Calculated properties

W(110) (clean surface), HfCl4 adsorbed on a full inhibitor layer of acetone (bound by acetone → C3H5O* + ½ H2; 4.7 per nm²), less one molecule per cell,, lateral cell area: 1.48 nm²; optB88-vdW//r²SCAN+rVV10 (remark: not checked against measurements); energy of molecular adsorption, with negative values meaning bound -0.78 eV
TiN(100) (clean surface), bis(N,N'-diisopropylacetamidinato)cobalt adsorbed, lateral cell area: 1.78 nm²; RPBE//r²SCAN+rVV10 (remark: not checked against measurements; the adsorbed molecule has a nearly broken bond); energy of molecular adsorption, with negative values meaning bound 1.10 eV
0.25 ML O(hcp)/Ru(0001) in the (2×2) phase, HfCl4 adsorbed on a full inhibitor layer of (dimethylamino)trimethylsilane (bound by SiMe3(NMe2) → SiC3H9* + C2H6N*; 1.1 per nm²), lateral cell area: 1.76 nm²; r²SCAN+rVV10 (remark: not checked against measurements; the inhibitors move aside, over an unknown barrier); energy of molecular adsorption, with negative values meaning bound -2.28 eV
Cu(111) (clean surface), bis(ethylcyclopentadienyl)ruthenium adsorbed on a full inhibitor layer of 1-hexene (bound by BuCHCH2 → C6H11* + ½ H2; 2.7 per nm²), lateral cell area: 1.48 nm²; r²SCAN+rVV10 (remark: not checked against measurements); energy of molecular adsorption, with negative values meaning bound -0.90 eV
amorphous HfO2 surface bearing 6.7 OH groups per nm², MoO2Cl2 adsorbed on a full inhibitor layer of 3-hexyne (bound by hexyne + H* → C6H11*; 2.5 per nm²), less one molecule per cell,, lateral cell area: 1.19 nm²; r²SCAN+rVV10 (remark: not checked against measurements; includes a rearrangement of the surface; one patch of a glass that a learned potential made); energy of molecular adsorption, with negative values meaning bound -0.96 eV
amorphous SiO2 with 4.1 OH per nm², H2 adsorbed on a full inhibitor layer of dichlorodimethylsilane (bound by SiMe2Cl2 + H* → SiC2H6Cl* + HCl; 2.8 per nm²), 1.45 nm² cell; HSE06-D3(BJ)//r²SCAN+rVV10 (remark: r2SCAN+rVV10 missed its lab check on layers' densities and losses; one patch of a glass that a learned potential made; the slab has a lower form); energy of molecular adsorption, with negative values meaning bound -0.09 eV